Computed values

Task: estimate the rev-vdW-DF2 with HSE06 band edges result for Ni on Bi's site in rhombohedral Bi2Se3 (R-3m) (with the pure elements as reservoirs) (remark: not checked against measurements).
Answer: formation energy with Fermi level in mid gap 1.60 eV and most stable charge with Fermi level in mid gap -1 e

Q: What does r²SCAN ΔSCF on HSE06 geometries give for an Al atom (bonded to 1 H at 1.61 Å and 3 O at 1.72 to 1.83 Å; bonded to the added H; 2.4 Å into the amorphous Al2O3 from the interface) at an O vacancy with added 2 H (charge 0; 0.8 Å into the amorphous Al2O3 from the interface) in a stack of a-Al₂O₃-coated a-SiO₂ (remark: atoms' shifts narrowly missed their lab check; one small model of the interface; the frozen core made Al's shifts 12% off in test molecules)?
A: The core-level Al 2p binding-energy shift (relative to the mean line inside the amorphous Al2O3 without the defect) is -0.19 eV.